DFT results

PBEsol on HSE06 geometries gives interstitial C in monoclinic hafnium dioxide (charge +3, spin 1/2, about C1 symmetry, nucleus: O with 4 Hf at 2.10 to 2.29 Å, 2.44 Å from the atom with the most spin) (remark: this charge is never the stable one) an isotropic part of the ¹⁷O hyperfine tensor of -19.7 MHz, an anisotropic part b of the ¹⁷O hyperfine interaction (A∥ = a_iso + 2b) of -7.07 MHz, a ¹⁷O quadrupolar coupling constant C_Q of -1.17 MHz and a net spin within the atom's Voronoi cell of 0.050 electrons.
HSE06 predicts that Nb on Si's site in alpha-quartz SiO2 [P3221] (charge -1, spin 1, about C2 symmetry, nucleus: O with 2 Si at 1.61 to 1.62 Å, 3.53 Å from the atom with the most spin, mean of 2 alike) has an isotropic part of the ¹⁷O hyperfine tensor of -0.57 MHz, an anisotropic part b of the ¹⁷O hyperfine interaction (A∥ = a_iso + 2b) of -0.24 MHz, a ¹⁷O quadrupolar coupling constant C_Q of -5.56 MHz, an asymmetry of the EFG tensor of 0.19 and a net spin within the atom's Voronoi cell of 0.003 electrons.